[GGA-PBEsol] AgAu3 (space group P63/mmc), (0001) facet, 4.8 Å film (remark: doubtful): density of states within about 0.2 eV of the Fermi level = 0.204 states/eV per atom
[GGA-PBEsol] In3Zr5 (space group P63/mcm), neutral antisite In on the Zr sublattice (In_Zr) (8-fold site), 32-atom cell, Zr-rich: formation energy = 1.48 eV
[GGA-PBEsol] Au4Cu2Zn3 (space group C2/m), (0 1 0) facet, 5.7 Å film (remark: doubtful): density of states within about 0.2 eV of the Fermi level = 0.369 states/eV per atom
[r2SCANh] CaCuO6RuSr (space group R3) (remark: doubtful): magnetic moment = 0.10 μB per atom
[HSE] rock-salt CdS (space group Fm-3m), Er substituting for Cd, 1 in 16: theoretical widest gap near the Fermi level = 1.185 eV, theoretical gap between filled and empty levels = 0.000 eV; vs experimental value: undoped CdS (wurtzite, P63mc): band gap = 2.42 eV (at Γ)
[HISS+SOC] Ag2FeLa5 (space group Pbam), (0 1 0) facet, 6.1 Å film: work function = 3.11 eV
[GGA-PBEsol] Cu5Pd7, (100) surface slab, about 7 Å thick ({10-10} on the underlying hexagonal axes), with Ni for the outermost Cu: work function = 5.13 eV
[GGA-PBEsol] YScAs (space group P4/nmm), (101) surface, 3.6 Å film: surface energy = 1.27 J/m²
[r²SCAN] As2BaIrRu, (100) surface slab, about 8 Å thick, with Co for the outermost Ru (remark: doubtful): work function = 3.58 eV
[r²SCAN] C3MoY3 (space group Cmcm): density of states within about 0.4 eV of the Fermi level = 0.410 states/eV per atom
[AK13] Ba3O4Zn (space group R-3c): theoretical widest gap near the Fermi level = 3.555 eV, theoretical gap between filled and empty levels = 3.555 eV
[r2SCAN+SOC] CrTi2Zn (space group P4/mmm), substitutional Mo impurity at the Ti site (Mo_Ti), 1 in 16: substitution energy = 0.26 eV